DFT results

optB88-vdW//rev-vdW-DF2 run on CH3COCHCOCH3 adsorbate layer on the rhodium (100) surface, 1.82 nm² cell, acac: acetylacetonate (remark: not checked against measurements) finished: adlayer formation energy per adsorbate at 0.6 nm⁻², from CH4(g), H2O(g) and H2(g) = 3.60 eV, adlayer formation energy per adsorbate at 1.1 nm⁻², from CH4(g), H2O(g) and H2(g) = 3.50 eV, adlayer formation energy per adsorbate at 1.7 nm⁻², from CH4(g), H2O(g) and H2(g) = 3.50 eV, adlayer formation energy per adsorbate at 2.2 nm⁻², from CH4(g), H2O(g) and H2(g) = 3.57 eV, adlayer formation energy per adsorbate at 2.8 nm⁻², from CH4(g), H2O(g) and H2(g) = 3.89 eV, adlayer formation energy per adsorbate at 3.3 nm⁻², from CH4(g), H2O(g) and H2(g) = 4.06 eV
r2SCAN+rVV10//rev-vdW-DF2 run on N(CH3)2 adlayer on Al-terminated D0_23 ZrAl3(110), A = 1.47 nm² (remark: not checked against measurements) finished: adlayer formation energy per adsorbate at 4.8 nm⁻², from CH4(g), NH3(g) and H2(g) = 1.13 eV, adlayer formation energy per adsorbate at 5.4 nm⁻², from CH4(g), NH3(g) and H2(g) = 1.31 eV, adlayer formation energy per adsorbate at 6.1 nm⁻², from CH4(g), NH3(g) and H2(g) = 1.60 eV